{"compound": "Mg30MnAlO32", "space_group": "P4/mmm", "method": "r2SCAN+U", "states at the Fermi level per eV per atom of its element (Mn 3d)": 1.24, "states at the Fermi level per eV per atom of its element (Al 3p)": 0.003, "states at the Fermi level per eV per atom of its element (O 2p)": 0.002}
{"compound": "SrGaF5", "space_group": "C2/c", "method": "HSE06", "theoretical least direct gap [eV]": 8.35, "theoretical band gap with spin-orbit coupling [eV]": 8.35}
{"compound": "Hg₃ZnSe₄", "space_group": "I-42m, #121", "method": "r2SCAN+rVV10", "states at Fermi level with spin-orbit coupling [per eV per atom]": 0.00}
{"compound": "Na₃Ce₂AcTe₆", "space_group": "C2/m, #12", "method": "r2SCAN+rVV10", "volume [Å³/atom]": 34.4}
{"compound": "ScZrPd₄Ga₂", "space_group": "P-6m2, #187", "method": "r2SCAN", "formation energy [eV/atom]": -0.82}
{"compound": "InCr₅Se₈", "space_group": "C2/m, #12", "method": "r2SCAN", "mean Bader basin volume (In) [Å³]": 30.6, "mean Bader basin volume (Cr) [Å³]": 10.7, "mean Bader basin volume (Se) [Å³]": 27.4}
{"compound": "Zr₂RhAs", "space_group": "P2₁/m, #11", "method": "r2SCAN", "states at the Fermi level per eV per atom of its element (Zr 4d)": 0.99, "states at the Fermi level per eV per atom of its element (Rh 4d)": 0.31, "states at the Fermi level per eV per atom of its element (As 4s)": 0.016, "states at the Fermi level per eV per atom of its element (As 4p)": 0.15}
{"compound": "tetragonal SrCuO₂", "method": "r2SCAN", "bulk modulus [GPa]": 125}